DFT results

When the S–Cr pair (neutral atoms, isolated) (lowest electronic state found, spin-unrestricted) is calculated with scalar-relativistic r2SCAN, the expectation value of the total spin-squared operator S² at r = 0.5 Å is 2.01, the expectation value of the total spin-squared operator S² at r = 0.6 Å is 2.01, the expectation value of the total spin-squared operator S² at r = 0.7 Å is 2.01, the expectation value of the total spin-squared operator S² at r = 0.8 Å is 6.00, the expectation value of the total spin-squared operator S² at r = 0.9 Å is 6.00 and the expectation value of the total spin-squared operator S² at r = 1 Å is 2.01.

We ran PBE0-D3(BJ)//ωB97X-D3(BJ) on the neutral H loss channel in DEA to gaseous CH₂ClCH₂Cl leaving CH₂ClCHCl⁻ as a loosely bound complex (parent molecule: 1,2-dichloroethane) (remark: not checked against measurements) and found that its thermodynamic threshold (T = 0 K) is 1.08 eV.

We ran rev-vdW-DF2 on the reaction SiF2I2* → SiF2I* + I* on Ru/Si-terminated CsCl-type RuSi(110) (remark: this method missed its lab check; it probably has a faster way to split) and found that its energy of the activated complex relative to the reactant in the gas phase is -0.69 eV.

When the reaction Cu(iPr-amd)* + H* → Cu* + HiPr-amd* on Cu(111) (HiPr-amd: N,N'-diisopropylacetamidine, iPr-amd: N,N'-diisopropylacetamidinate) is calculated with harmonic transition-state theory on r2SCAN+rVV10//rev-vdW-DF2 (remark: the same calculation in rev-vdW-DF2 missed its lab check on barriers; the saddle is only one stage's, and another may be higher; DFT didn't follow the whole path), the log10 of the forward rate constant in site⁻¹ s⁻¹ at 200 °C and unit coverages is 4.1, the log10 of the forward rate constant in site⁻¹ s⁻¹ at 300 °C and unit coverages is 5.6, the log10 of the forward rate constant in site⁻¹ s⁻¹ at 400 °C and unit coverages is 6.8 and the log10(k_rev/s⁻¹) at 300 °C, per site at unit coverages is 8.3.